Computed values

At the DD-PBE0 on HSE06 geometries level, the zirconium–vacancy complex ($\mathrm{Zr_{La}}$–$\mathrm{V_{O}}$) in hexagonal lanthanum oxide (charge +2, spin 1/2, on the O site with 4 La at a mean 2.39 Å, about C3v symmetry, nucleus: La with 7 O at 2.37 to 2.72 Å, 3.92 Å from the atom with the most spin, mean of 3 alike) (remark: hardly checked against measurements for such a metal; the orbital term is left out, and may be large; the isotropic part lacks core polarization) shows an isotropic ¹³⁹La hyperfine coupling a of 18.1 MHz and an axial ¹³⁹La hyperfine coupling b (A∥ = a + 2b) of 0.33 MHz.